DFT results

compound & symmetry & case & functional & remark & defect formation energy E^f for a mid-gap Fermi level [eV] & energetically most favorable charge state, Fermi level halfway between VBM and CBM [e] & formation energy in the +4 charge state with the Fermi level at the valence band maximum [eV] & formation energy in the +3 charge state with the Fermi level at the valence band maximum [eV] & formation energy in the +2 charge state with the Fermi level at the valence band maximum [eV] & formation energy in the +1 charge state with the Fermi level at the valence band maximum [eV] \\
\hline
monoclinic HfO2 & P21/c & interstitial Cr, with the pure elements as reservoirs & HSE06 & a lower state may be missing; a hybrid suits this metal reservoir poorly; not checked against measurements & 1.16 & 2 & -7.07 & -6.52 & -4.52 & -0.66 \\